According to DFT (LDA), Ca6In2O (Fm-3m, #225) (ε_biax = +2% in the (110) plane, all other strains zero) has a density of states N(E) averaged over approximately EF ± 0.2 eV of 1.080 states/eV per atom. According to DFT-PBEsol, Zr2Mo2CrC5 (R3m) (-2% uniaxial strain along [0001]) has a density of states N(E) averaged over approximately EF ± 0.2 eV of 0.427 states/eV per atom, a degree of spin polarisation around EF of 28.28 %, a maximum spin magnetic moment on a single atom of 1.468 μB, an E_strained − E_unstrained of 4.994 meV per atom and an axial stress under uniaxial loading (tensile positive) of -7.439 GPa. At the rev-vdW-DF2 level, Ti3SSe2Te3 (P3m1, #156) (cell parameters taken from Hf3SSe2Te3) shows a density of states N(E) averaged over approximately EF ± 0.2 eV of 0.483 states/eV per atom. According to DFT-r2SCAN, SrCuO2 (Cmcm) (-1% uniaxial strain along [010]) has a density of states N(E) averaged over approximately EF ± 0.2 eV of 0.360 states/eV per atom, a degree of spin polarisation around EF of -68.46 %, a maximum spin magnetic moment on a single atom of 0.566 μB, an E_strained − E_unstrained of 0.495 meV per atom and an axial stress under uniaxial loading (tensile positive) of -1.276 GPa. At the optB88-vdW level, TaRh (P4/mmm) shows a density of states N(E) averaged over approximately EF ± 0.2 eV of 0.762 states/eV per atom and an average Fermi velocity of 6.257 10⁵ m/s. According to r²SCAN+rVV10, InSbTe2 (R3m, #160) has a density of states N(E) averaged over approximately EF ± 0.2 eV of 0.064 states/eV per atom. According to SOGGA, La2Zn5Al3 (P-4m2) (remark: doubtful) has a density of states N(E) averaged over approximately EF ± 0.2 eV of 0.383 states/eV per atom. At the DFT-PBEsol level, Y3RhAgPdGa3 (P-6, #174) (+1.5% strain applied along the [11-20] axis) shows a density of states N(E) averaged over approximately EF ± 0.2 eV of 0.768 states/eV per atom, an E_strained − E_unstrained of 1.073 meV per atom and an axial stress under uniaxial loading (tensile positive) of 1.015 GPa.